First-principles data

According to r2SCAN+rVV10, a surface Ni atom (bonded to 6 Si, and to Mo of the adsorbate; 1.3 Å below the adsorbate-free surface's top heavy atom) beside intact adsorbed MoO2Cl2 on bare (010) surface of NiSi (space group Pnma, b < a and b < c) (surface coverage 0.89 nm⁻²) (remark: the thin slab distorts; the surface is metastable, as it has a lower form) has a shortest bond length Ni-Si of 2.29 Å, a longest bond length Ni-Si of 2.53 Å and a bond length Ni-Mo (to the adsorbate) of 2.95 Å.